DFT results

Compound; Space group; System; Method; Electron affinity [eV]
SrAu2SnS4; #23; (100)-oriented surface, 12.9 Å slab; HSE; 3.80
Cd2ZnSe3; -; (110) film, about 8 Å thick ({21-30} on the underlying hexagonal axes), with Te for the outermost Se; GGA-PBEsol; 4.02
SnGeSeTe; #9; (010)-oriented surface, 4.2 Å slab; HSE; 3.74
Mg2Cd3Te5; I-4m2; (100) surface, 9.2 Å film; PBEsol+D3(BJ); 3.55
Al3BP3As; #25; (100)-oriented surface, 9.2 Å slab; r²SCAN; 4.92
ZrSnS4; -; ultrathin sheet; HSE; 5.09
KTlSe2; #140; (101)-oriented surface, 13.2 Å slab; LDA; 3.95
Ca2PbBr6; -; sulfur-for-bromine substitution (next to 1 Ca and 2 Pb) in a sheet, substituted fraction x = 1/18; HSE; 6.47
AgPS; #62; (100)-oriented surface, 17.7 Å slab; r²SCAN+rVV10; 4.42
CoVO4; C2/m; (100) surface, 11.0 Å film; r²SCAN; 7.28
Ba2Zn2SiSn; #187; (11-20)-oriented surface, 9.0 Å slab; r²SCAN; 2.91
BaEr2NiO5; #71; (100)-oriented surface, 3.7 Å slab; r²SCAN+SOC; 2.31